SrCuMnS3 (P21/m) | r2SCAN | plasma frequency: 1.53 eV | v_F,rms: 2.06 ×10⁵ m/s | ρλ: 46.8 ×10⁻¹⁶ Ω m² | ħω_p,min: 1.35 eV | Drude plasma energy (maximum over directions): 1.72 eV | electrical resistivity times electron mean free path (ρ·λ) for transport along the best axis: 36.7 ×10⁻¹⁶ Ω m²
Ca3Mg (P63/mmc) | r2SCAN | plasma frequency: 3.36 eV | v_F,rms: 3.73 ×10⁵ m/s | ρλ: 17.7 ×10⁻¹⁶ Ω m² | ħω_p,min: 3.01 eV | Drude plasma energy (maximum over directions): 3.52 eV | electrical resistivity times electron mean free path (ρ·λ) for transport along the best axis: 16.5 ×10⁻¹⁶ Ω m²
YPd7 (Fm-3m) | r2SCAN | plasma frequency: 4.32 eV | v_F,rms: 3.57 ×10⁵ m/s | ρλ: 11.6 ×10⁻¹⁶ Ω m²
La4Co3Ni (Pmm2) | r2SCAN | plasma frequency: 1.79 eV | v_F,rms: 2.10 ×10⁵ m/s | ρλ: 35.0 ×10⁻¹⁶ Ω m² | ħω_p,min: 1.12 eV | Drude plasma energy (maximum over directions): 2.42 eV | electrical resistivity times electron mean free path (ρ·λ) for transport along the best axis: 20.6 ×10⁻¹⁶ Ω m²
Al₂Pt₄Ni₃ (C2/m) | r2SCAN | plasma frequency: 4.23 eV | v_F,rms: 3.73 ×10⁵ m/s | ρλ: 14.0 ×10⁻¹⁶ Ω m² | ħω_p,min: 3.81 eV | Drude plasma energy (maximum over directions): 4.73 eV | electrical resistivity times electron mean free path (ρ·λ) for transport along the best axis: 12.9 ×10⁻¹⁶ Ω m²
ZrTa2W (P4/mmm) | r2SCAN | plasma frequency: 5.92 eV | v_F,rms: 4.22 ×10⁵ m/s | ρλ: 6.62 ×10⁻¹⁶ Ω m² | ħω_p,min: 4.85 eV | Drude plasma energy (maximum over directions): 6.39 eV | electrical resistivity times electron mean free path (ρ·λ) for transport along the best axis: 5.50 ×10⁻¹⁶ Ω m²
ZnPdMg (Imma) | r2SCAN | plasma frequency: 6.03 eV | v_F,rms: 8.70 ×10⁵ m/s | ρλ: 12.6 ×10⁻¹⁶ Ω m² | ħω_p,min: 4.11 eV | Drude plasma energy (maximum over directions): 7.29 eV | electrical resistivity times electron mean free path (ρ·λ) for transport along the best axis: 8.77 ×10⁻¹⁶ Ω m²
AuCrTi₂ (P4/mmm) | r2SCAN | plasma frequency: 4.57 eV | v_F,rms: 3.91 ×10⁵ m/s | ρλ: 9.94 ×10⁻¹⁶ Ω m² | ħω_p,min: 4.36 eV | Drude plasma energy (maximum over directions): 4.68 eV | electrical resistivity times electron mean free path (ρ·λ) for transport along the best axis: 9.75 ×10⁻¹⁶ Ω m²
Sn₂Cu₂HfSc (P3m1) | r2SCAN | plasma frequency: 2.94 eV | v_F,rms: 4.06 ×10⁵ m/s | ρλ: 23.4 ×10⁻¹⁶ Ω m² | ħω_p,min: 2.78 eV | Drude plasma energy (maximum over directions): 3.02 eV | electrical resistivity times electron mean free path (ρ·λ) for transport along the best axis: 22.4 ×10⁻¹⁶ Ω m²
LaP (P6₃/mmc) | r2SCAN+rVV10 | plasma frequency: 1.13 eV | v_F,rms: 4.51 ×10⁵ m/s | ρλ: 186 ×10⁻¹⁶ Ω m² | ħω_p,min: 0.60 eV | Drude plasma energy (maximum over directions): 1.77 eV | electrical resistivity times electron mean free path (ρ·λ) for transport along the best axis: 84.2 ×10⁻¹⁶ Ω m²
UNiLiS₃ (P2₁/m) | r2SCAN | plasma frequency: 0.53 eV | v_F,rms: 0.91 ×10⁵ m/s | ρλ: 171 ×10⁻¹⁶ Ω m² | ħω_p,min: 0.22 eV | Drude plasma energy (maximum over directions): 0.78 eV | electrical resistivity times electron mean free path (ρ·λ) for transport along the best axis: 86.5 ×10⁻¹⁶ Ω m²
AlIr₂Sr₂ (C2/c) | r2SCAN | plasma frequency: 2.70 eV | v_F,rms: 4.02 ×10⁵ m/s | ρλ: 28.5 ×10⁻¹⁶ Ω m² | ħω_p,min: 2.32 eV | Drude plasma energy (maximum over directions): 3.02 eV | electrical resistivity times electron mean free path (ρ·λ) for transport along the best axis: 25.6 ×10⁻¹⁶ Ω m²
Cu₅Pd₆Sc (Cmmm) | r2SCAN | plasma frequency: 4.63 eV | v_F,rms: 6.94 ×10⁵ m/s | ρλ: 16.7 ×10⁻¹⁶ Ω m² | ħω_p,min: 4.16 eV | Drude plasma energy (maximum over directions): 4.97 eV | electrical resistivity times electron mean free path (ρ·λ) for transport along the best axis: 14.6 ×10⁻¹⁶ Ω m²
IrFe₃La₂Ge₄ (P4̄m2) | r2SCAN | plasma frequency: 1.56 eV | v_F,rms: 2.14 ×10⁵ m/s | ρλ: 47.1 ×10⁻¹⁶ Ω m² | ħω_p,min: 1.37 eV | Drude plasma energy (maximum over directions): 1.89 eV | electrical resistivity times electron mean free path (ρ·λ) for transport along the best axis: 35.5 ×10⁻¹⁶ Ω m²
Fe₂MnTaC (P4/mmm) | r2SCAN | plasma frequency: 2.24 eV | v_F,rms: 2.26 ×10⁵ m/s | ρλ: 23.8 ×10⁻¹⁶ Ω m² | ħω_p,min: 1.49 eV | Drude plasma energy (maximum over directions): 2.54 eV | electrical resistivity times electron mean free path (ρ·λ) for transport along the best axis: 19.0 ×10⁻¹⁶ Ω m²
Au₂AgZr (Pmmn) | r2SCAN | plasma frequency: 4.46 eV | v_F,rms: 5.20 ×10⁵ m/s | ρλ: 13.8 ×10⁻¹⁶ Ω m² | ħω_p,min: 3.75 eV | Drude plasma energy (maximum over directions): 5.29 eV | electrical resistivity times electron mean free path (ρ·λ) for transport along the best axis: 9.78 ×10⁻¹⁶ Ω m²
SnTe₅ (C2/m) | r2SCAN+rVV10 | plasma frequency: 1.69 eV | v_F,rms: 4.14 ×10⁵ m/s | ρλ: 75.5 ×10⁻¹⁶ Ω m² | ħω_p,min: 1.57 eV | Drude plasma energy (maximum over directions): 1.79 eV | electrical resistivity times electron mean free path (ρ·λ) for transport along the best axis: 62.7 ×10⁻¹⁶ Ω m²
InAu₄Y₅ (P4/mmm) | r2SCAN | plasma frequency: 4.49 eV | v_F,rms: 5.72 ×10⁵ m/s | ρλ: 14.7 ×10⁻¹⁶ Ω m² | ħω_p,min: 4.00 eV | Drude plasma energy (maximum over directions): 4.72 eV | electrical resistivity times electron mean free path (ρ·λ) for transport along the best axis: 13.2 ×10⁻¹⁶ Ω m²
Ga₂Pt₄Y₃ (C2/m) | r2SCAN | plasma frequency: 3.83 eV | v_F,rms: 4.12 ×10⁵ m/s | ρλ: 15.4 ×10⁻¹⁶ Ω m² | ħω_p,min: 2.82 eV | Drude plasma energy (maximum over directions): 5.05 eV | electrical resistivity times electron mean free path (ρ·λ) for transport along the best axis: 9.50 ×10⁻¹⁶ Ω m²
In₃Pd₂Ru (P4/mmm) | r2SCAN | plasma frequency: 5.41 eV | v_F,rms: 7.55 ×10⁵ m/s | ρλ: 13.1 ×10⁻¹⁶ Ω m² | ħω_p,min: 5.08 eV | Drude plasma energy (maximum over directions): 5.57 eV | electrical resistivity times electron mean free path (ρ·λ) for transport along the best axis: 12.2 ×10⁻¹⁶ Ω m²
VRu3Si (Cmcm) | r2SCAN | plasma frequency: 2.93 eV | v_F,rms: 2.87 ×10⁵ m/s | ρλ: 17.6 ×10⁻¹⁶ Ω m² | ħω_p,min: 1.51 eV | Drude plasma energy (maximum over directions): 3.69 eV | electrical resistivity times electron mean free path (ρ·λ) for transport along the best axis: 11.7 ×10⁻¹⁶ Ω m²
LaScNi10 (Pmmm) | r2SCAN | plasma frequency: 3.71 eV | v_F,rms: 3.12 ×10⁵ m/s | ρλ: 12.9 ×10⁻¹⁶ Ω m² | ħω_p,min: 3.44 eV | Drude plasma energy (maximum over directions): 4.10 eV | electrical resistivity times electron mean free path (ρ·λ) for transport along the best axis: 10.4 ×10⁻¹⁶ Ω m²
Ag₂Cu₂Pd₅ (P1̄) | r2SCAN | plasma frequency: 4.31 eV | v_F,rms: 3.98 ×10⁵ m/s | ρλ: 13.3 ×10⁻¹⁶ Ω m² | ħω_p,min: 3.65 eV | Drude plasma energy (maximum over directions): 4.75 eV | electrical resistivity times electron mean free path (ρ·λ) for transport along the best axis: 11.1 ×10⁻¹⁶ Ω m²
Y4B3C4 (P-1) | r2SCAN | plasma frequency: 3.17 eV | v_F,rms: 5.63 ×10⁵ m/s | ρλ: 28.9 ×10⁻¹⁶ Ω m² | ħω_p,min: 1.94 eV | Drude plasma energy (maximum over directions): 3.77 eV | electrical resistivity times electron mean free path (ρ·λ) for transport along the best axis: 21.4 ×10⁻¹⁶ Ω m²